Simulation summary

## amorphous In-Zn mixed oxide with a molar In-to-Zn ratio of 1:2, In atom (bonded to 5 O at 2.04 to 2.18 Å), pristine structure from quench run 4
r2SCAN with semicore states results
remark: such values missed their lab check, which had only other elements; a learned potential made the glass
QCC C_Q for In-115: 131 MHz

## amorphous 3:2:1 indium-gallium-zinc oxide, In atom (bonded to 5 O and 1 H; to 6 O without the defect; 2.01 Å from the defect) at an O vacancy holding one H (charge -1; as H on metal; the missing O was bonded to 3 In; nearest metals In at 1.9 Å, In at 2.0 Å, In at 2.4 Å, In at 3.0 Å and Ga at 3.5 Å)
LAK on r2SCAN geometries results
remark: such values missed their lab check, which had only other elements; a learned potential made the glass; metals trap two of the electrons, and in HSE06 such forms are almost never as stable as charge +1
QCC C_Q for In-115: 250 MHz

## amorphous In-Ga mixed oxide with a molar In-to-Ga ratio of 1:1, In atom (bonded to 5 O; 3.71 Å from the defect) at an O vacancy holding one H (charge +1; as H on metal; the missing O was bonded to 3 Ga; nearest metals Ga at 1.7 Å, Ga at 2.0 Å, Ga at 2.3 Å, Ga at 3.3 Å and In at 3.5 Å)
DFT-r2SCAN results
remark: such values missed their lab check, which had only other elements; a learned potential made the glass
QCC C_Q for In-115: -224 MHz
asymmetry parameter η of the electric field gradient tensor: 0.85

## In2O3 with an amorphous structure, In atom (bonded to 4 O; to 5 O without the defect; 3.16 Å from the defect) at interstitial H (charge -1; as H on metal; nearest metals In at 1.9 Å, In at 2.7 Å, In at 2.9 Å, In at 3.1 Å and In at 3.2 Å)
LAK on r2SCAN geometries results
remark: such values missed their lab check, which had only other elements; a learned potential made the glass; usually not the lowest form at this charge
QCC C_Q for In-115: -324 MHz

## amorphous In-Ga-Zn oxide (In:Ga:Zn = 10:1:1), In atom (bonded to 6 O at 2.11 to 2.25 Å) (the lower in coupling of 2 such), defect-free, quenched sample 5
r2SCAN with semicore states results
remark: such values missed their lab check, which had only other elements; a learned potential made the glass
QCC C_Q for In-115: 131 MHz

## amorphous In-Zn mixed oxide with a molar In-to-Zn ratio of 2:1, In atom (bonded to 5 O at 2.02 to 2.21 Å), pristine structure from quench run 6
r2SCAN with semicore states results
remark: such values missed their lab check, which had only other elements; a learned potential made the glass
QCC C_Q for In-115: 194 MHz

## amorphous In-Zn mixed oxide with a molar In-to-Zn ratio of 1:1, In atom (bonded to 6 O; 2.00 Å from the defect) at an O vacancy (charge +2; the missing O was bonded to 3 In and 1 Zn; nearest metals In at 2.0 Å, Zn at 2.2 Å, In at 2.4 Å, In at 2.5 Å and In at 3.5 Å)
HSE06 on r2SCAN geometries results
remark: such values missed their lab check, which had only other elements; a learned potential made the glass
QCC C_Q for In-115: 138 MHz

## amorphous In-Zn mixed oxide with a molar In-to-Zn ratio of 5:1, In atom (bonded to 5 O at 2.08 to 2.22 Å), pristine structure from quench run 7
LAK on r2SCAN geometries results
remark: such values missed their lab check, which had only other elements; a learned potential made the glass
QCC C_Q for In-115: -192 MHz